Computed values

Task: estimate the DFT-r2SCAN result for antimony replacing lead (Sb_Pb) in cubic SrPbNb2O6 (Fm-3m) (1 of 4 replaced) (remark: doubtful: the cell's symmetry or starting geometry may have kept it from a lower structure).
Answer: DOS near EF (about ±0.4 eV) 0.362 states/eV per atom

Q: What does DFT (LDA) give for a neutral silicon vacancy defect (Vac_Si) (site 1 of 3) in trigonal GeSi3C3Sn (P3m1) (32-atom supercell)?
A: The DOS near EF (about ±0.4 eV) is 0.170 states/eV per atom.

Task: estimate the PBE+SOC result for cubic NiCuSi (F-43m).
Answer: DOS near EF (about ±0.4 eV) 0.477 states/eV per atom

Task: estimate the DFT-r2SCAN result for hcp Zn.
Answer: DOS near EF (about ±0.4 eV) 0.173 states/eV per atom

Task: estimate the DFT-PBE result for tetragonal Ti2TaNbCo12 (I4/mmm).
Answer: DOS near EF (about ±0.4 eV) 1.145 states/eV per atom

Q: What does DFT-r2SCAN give for silicon replacing carbon (Si_C) (site 1 of 2) in rhombohedral Zr3C2 (R3m) (25% Si doping) (remark: doubtful: the average over energy may be far from the value at the Fermi level itself, and can even change the other way)?
A: The DOS near EF (about ±0.4 eV) is 0.550 states/eV per atom.

Task: estimate the PW91 result for tetragonal CoCuAl4 (P4/mmm).
Answer: DOS near EF (about ±0.4 eV) 0.525 states/eV per atom

Q: What does DFT-PBE give for phosphorus replacing arsenic (P_As) in tetragonal BaNi2As2 (25% P doping)?
A: The DOS near EF (about ±0.4 eV) is 0.696 states/eV per atom.